Computed values

| Formula | Theory | Remark | Result |
|---|---|---|---|
| non-crystalline AlYSrON (23 at.% Al, 13.6 at.% Y, 6 at.% Sr, 50.5 at.% O and 6.9 at.% N) | r2SCAN+rVV10 | a learned potential made the glass | mass density ρm 4.063 g/cm3; modulus of elasticity 111 GPa; average coordination number of the cations 5.21; average bond length 2.145 angstrom; energy of formation from the elements -3.17 eV atom⁻¹ |
| non-crystalline Si-Al-O (cation ratio Si:Al = 76:24) | r2SCAN+rVV10 | a learned potential made the glass | mass density ρm 2.289 g/cm3; modulus of elasticity 69.7 GPa; average coordination number of the cations 4.00; average bond length 1.645 angstrom; energy of formation from the elements -2.98 eV atom⁻¹ |
| amorphous Ge14As7S56Se23 | r2SCAN+rVV10 | a learned potential made the glass | mass density ρm 2.969 g/cm3; modulus of elasticity 10.5 GPa; mean coordination number 2.35; average bond length 2.243 angstrom; energy of formation from the elements -0.0811 eV atom⁻¹ |
| amorphous Al83Hf10Si7 oxide | r2SCAN+rVV10 | a learned potential made the glass | mass density ρm 3.933 g/cm3; modulus of elasticity 150 GPa; average coordination number of the cations 4.75; average bond length 1.843 angstrom; energy of formation from the elements -3.25 eV atom⁻¹ |
| amorphous Al65Na35 oxide | r2SCAN+rVV10 | a learned potential made the glass | mass density ρm 2.662 g/cm3; modulus of elasticity 87.3 GPa; average coordination number of the cations 4.49; average bond length 2.025 angstrom; energy of formation from the elements -2.92 eV atom⁻¹ |
| non-crystalline Te-Ge-Sb (24 at.% Ge and 18 at.% Sb, balance Te) | r2SCAN+rVV10 | a learned potential made the glass | mass density ρm 5.637 g/cm3; modulus of elasticity 22.2 GPa; mean coordination number 2.77; average bond length 2.799 angstrom; energy of formation from the elements 0.0342 eV atom⁻¹ |
| amorphous Al82Zr13Ta5 oxide | r2SCAN+rVV10 | a learned potential made the glass | mass density ρm 3.982 g/cm3; modulus of elasticity 161 GPa; average coordination number of the cations 4.97; average bond length 1.880 angstrom; energy of formation from the elements -3.27 eV atom⁻¹ |
| amorphous As31Se64Te5 | r2SCAN+rVV10 | a learned potential made the glass | mass density ρm 4.440 g/cm3; modulus of elasticity 13.4 GPa; mean coordination number 2.31; average bond length 2.432 angstrom; energy of formation from the elements -0.00751 eV atom⁻¹ |